First-principles data

[r2SCAN+rVV10] bare C54-TiSi2(001), surface Si atom (bonded to H, Si and 4 Ti; level with the adsorbate-free surface's top heavy atom) beside reacted HBr (split into Br (on Ti) and H (on Si and Ti)), coverage 0.64 per nm² (remark: the thin slab distorts; the surface is metastable, as it has a lower form; other products may be lower): silicon–hydrogen bond length = 1.66 Å, length of the Si–Si bond = 2.53 Å, smallest bond length d(Si–Ti) = 2.61 Å, longest Si–Ti bond length = 2.99 Å
[r2SCAN+rVV10] bare NiAl(110), Si atom (bonded to H and N, and to 2 Ni of the surface) of intact adsorbed SiH3(NEt2), coverage 1.08 per nm²: silicon–hydrogen bond length = 1.49 Å, silicon–nitrogen bond length = 1.83 Å, length of the Si-Ni bond to the substrate = 2.26 Å, height z (z = 0 at the top heavy atom of the adsorbate-free surface) = 1.8 Å
[r2SCAN+rVV10] bare (010) surface of NiSi (space group Pnma, b < a and b < c), surface Si atom (bonded to H, 4 Ni and Si; 0.2 Å above the adsorbate-free surface's top heavy atom) beside reacted EtSH (split into C2H5S (on Si) and H (on Si)), coverage = 0.89/nm2 (remark: the thin slab distorts; the surface is metastable, as it has a lower form; other products may be lower): silicon–hydrogen bond length = 1.50 Å, smallest bond length d(Si–Ni) = 2.28 Å, longest Si–Ni bond length = 2.38 Å, length of the Si–Si bond = 2.56 Å
[r2SCAN+rVV10] (2×1)-reconstructed Si(100) surface with one Si–NH2 and one Si–H per dimer, all Si–NH2 on the same side of the row, surface Si atom (bonded to H and 2 Si, and to C of the adsorbate; 1.6 Å below the adsorbate-free surface's top heavy atom) beside reacted acetic acid (inserted into a surface Si-Si bond), coverage = 0.85/nm2 (remark: other products may be lower): silicon–hydrogen bond length = 1.50 Å, length of the shortest silicon–silicon bond = 2.34 Å, d_max(Si–Si) = 2.35 Å, surface–adsorbate Si–C bond length = 1.95 Å
[r2SCAN+rVV10] adsorbate-free Mo(110), Si atom (bonded to H and 3 Cl) of intact adsorbed SiHCl3, coverage = 0.89/nm2 (remark: at best metastable, as a reacted form is lower): silicon–hydrogen bond length = 1.47 Å, smallest bond length d(Si–Cl) = 2.04 Å, longest Si–Cl bond length = 2.05 Å, height z (z = 0 at the top heavy atom of the adsorbate-free surface) = 3.5 Å
[r2SCAN+rVV10] adsorbate-free Rh(111), Si atom (in H3NSi3; bonded to H and N, and to 3 Rh of the surface; one of 3 alike) of reacted trisilylamine (split into H3NSi3 (on Rh) and 6 × H (on Rh)), coverage = 1.01/nm2 (remark: other products may be lower): silicon–hydrogen bond length = 1.49 Å, silicon–nitrogen bond length = 1.81 Å, shortest Si–Rh bond length to the surface = 2.30 Å, largest Si(adsorbate)–Rh(surface) bond distance = 2.61 Å, height z (z = 0 at the top heavy atom of the adsorbate-free surface) = 1.9 Å
[r2SCAN+rVV10] pristine TiN (100) facet, Si atom (in Cl2HSi; bonded to H and 2 Cl, and to Ti of the surface) of reacted SiHCl3 (split into Cl2HSi (on Ti) and Cl (on Ti)), coverage = 0.86/nm2 (remark: other products may be lower): silicon–hydrogen bond length = 1.49 Å, smallest bond length d(Si–Cl) = 2.19 Å, longest Si–Cl bond length = 2.22 Å, length of the Si-Ti bond to the substrate = 2.62 Å, height z (z = 0 at the top heavy atom of the adsorbate-free surface) = 2.4 Å
[r2SCAN+rVV10] pristine MgO (100) facet, Si atom (bonded to 2 H and 2 Cl, and to O of the surface) of intact adsorbed SiH2Cl2, coverage = 0.71/nm2 (remark: a bond of the surface opens): silicon–hydrogen bond length = 1.48 Å, silicon–chlorine bond length = 2.31 Å, length of the Si-O bond to the substrate = 1.68 Å, height z (z = 0 at the top heavy atom of the adsorbate-free surface) = 2.2 Å
[r2SCAN+rVV10] amorphous SiO2 with 4.1 OH per nm², Si atom (in C4H13N2Si; bonded to H and 2 N, and to O of the surface) of the adsorbed product of the step O-H* + SiH(NMe2)3 → O-SiH(NMe2)2* + HNMe2, coverage 0.69 per nm² (remark: one small patch, and a learned potential made the glass; the surface is metastable, as it has a lower form; the product may have lower forms): silicon–hydrogen bond length = 1.48 Å, smallest bond length d(Si–N) = 1.69 Å, longest Si–N bond length = 1.76 Å, length of the Si-O bond to the substrate = 1.64 Å, height z (z = 0 at the top heavy atom of the adsorbate-free surface) = -0.2 Å
[r2SCAN+rVV10] adsorbate-free Ir(111), Si atom (in SiH; bonded to H, and to 3 Ir of the surface) of the adsorbed product of the step SiH2Cl* → SiH2* + Cl* (earlier: SiH2Cl2 dissociates at its bond to Cl), coverage = 0.98/nm2 (remark: one H had left the Si atom beforehand, which the equation doesn't show; the product may have lower forms): silicon–hydrogen bond length = 1.48 Å, shortest Si–Ir bond length to the surface = 2.30 Å, largest Si(adsorbate)–Ir(surface) bond distance = 2.35 Å, height z (z = 0 at the top heavy atom of the adsorbate-free surface) = 1.7 Å
[r2SCAN+rVV10] dimerized (100) surface of Si0.5Ge0.5 with (2×1) periodicity and one hydrogen atom adsorbed on each dimer atom, surface Si atom (bonded to H and 2 Ge, and to Cl of the adsorbate; 0.8 Å above the adsorbate-free surface's top heavy atom) beside reacted ClF3 (split into Cl (on Si) and 3 × F (on Si)), coverage = 0.82/nm2 (remark: one random arrangement of the alloy; other products may be lower): silicon–hydrogen bond length = 1.49 Å, smallest bond length d(Si–Ge) = 2.39 Å, longest Si–Ge bond length = 2.48 Å, surface–adsorbate Si–Cl bond length = 2.07 Å
[r2SCAN+rVV10] (0001) face of beta-Si3N4 bearing 6.0 NH2 and 6.0 NH species per square nanometre, Si atom (in ClH2Si; bonded to 2 H and Cl, and to N of the surface) of the adsorbed product of the step N-H* + SiH2Cl2 → N-SiH2Cl* + HCl, coverage = 0.67/nm2 (remark: the product may have lower forms): silicon–hydrogen bond length = 1.48 Å, silicon–chlorine bond length = 2.09 Å, length of the Si-N bond to the substrate = 1.68 Å, height z (z = 0 at the top heavy atom of the adsorbate-free surface) = 1.6 Å
[HSE06 at r2SCAN's lattice] beta-gallia (C2/m, No. 12), hydrogen at an interstitial site neighboring silicon substituting for gallium, C1-symmetric defect at the 4-fold Ga site, q = 0: Si-H bond distance at the defect site = 1.557 Å
[PBEsol at r2SCAN's lattice] cubic gallium(III) arsenide, hydrogen at an interstitial site neighboring silicon substituting for gallium, C3v-symmetric defect, net charge 0: defect bond length d_Si-H from a single-k-point calculation in the 64-site supercell = 1.549 Å
[r2SCAN+rVV10] bare RuAl(110), Si atom (in SiH; bonded to H, and to 2 Ru of the surface) of reacted SiH3 (split into SiH (on Ru) and 2 × H (on Ru)), coverage 1.00 per nm² (remark: other products may be lower): silicon–hydrogen bond length = 1.50 Å, length of the Si-Ru bond to the substrate = 2.27 Å, height z (z = 0 at the top heavy atom of the adsorbate-free surface) = 1.8 Å
[r2SCAN+rVV10] Ru(0001), with a quarter layer of O in hcp hollows (2×2), Si atom (bonded to H and 3 C) of intact adsorbed SiHMe3, coverage 0.99 per nm² (remark: at best metastable, as a reacted form is lower): silicon–hydrogen bond length = 1.55 Å, smallest bond length d(Si–C) = 1.85 Å, longest Si–C bond length = 1.86 Å, height z (z = 0 at the top heavy atom of the adsorbate-free surface) = 2.0 Å
[r2SCAN+rVV10] gaseous dichlorosilane (SiH2Cl2), Si atom (bonded to 2 H and 2 Cl), isolated molecular species: silicon–hydrogen bond length = 1.47 Å, silicon–chlorine bond length = 2.04 Å
[RPBE at r2SCAN's lattice] α-aluminium oxide (R-3c, No. 167), hydrogen at an interstitial site neighboring silicon substituting for aluminum, charge state 0, C1 symmetry (remark: the structure may be metastable in r2SCAN): Si-H bond distance at the defect site = 1.412 Å